Computed values

r²SCAN with half a core hole run on low-density non-crystalline InGaZnO4 (mass density 5.24 g/cm³), O atom (neighbours Ga at 1.92 Å (which has 4 O), Ga at 1.94 Å (4 O), Zn at 2.00 Å (3 O), Zn at 2.34 Å (4 O); 2.68 Å from the defect) at an O vacancy (charge 0; the missing O was bonded to 2 In and 2 Zn; nearest metals In at 1.7 Å, Zn at 1.9 Å, In at 2.1 Å, Zn at 2.1 Å and Ga at 3.4 Å), 1 eV broadening, energy scale calibrated to ZnO's measured peak (remark: such values missed their lab check; a learned potential made the glass) finished: E_onset (O K-edge, σ = 0.25 Mb) = 532.23 eV, O K-edge XAS centroid (528–548 eV) = 539.00 eV, position of the 1st of 3 absorption peaks at the O K edge = 534.3 eV, O K-edge absorption peak energy (2nd of 3 peaks) = 539.3 eV, O K-edge photoabsorption peak location (no. 3 of 3) = 542.0 eV